Calculated properties

- ScInCd₂Al₂O₈ (Pm): r2SCAN meta-GGA atomic volume 12.0 Å^3/atom
- barium iridium manganese oxide Ba₂IrMnO₆ (I4/mmm): PBE+U atomic volume 14.1 Å^3/atom
- TiTaWCo₉ intermetallic (P3m1): EAM (force field) atomic volume 12.4 Å^3/atom
- titanium niobium sulfide TiNbS₄ (R3̄m): DFT (PBEsol) atomic volume 15.9 Å^3/atom
- Li2PbNAs (P4/mmm): RPBE atomic volume 17.5 Å^3/atom
- TaRe₃S₄Te₄ (R3m): PET-MAD-S 1.6 (machine-learned potential) atomic volume 22.0 Å^3/atom
- tungsten molybdenum sulfide WMoS₄ (P3̄m1): CHGNet 0.3.0+D3(BJ) (machine-learned potential) atomic volume 17.6 Å^3/atom
- Sr2HgH6 (I4/mmm): r2SCAN meta-GGA atomic volume 13.0 Å^3/atom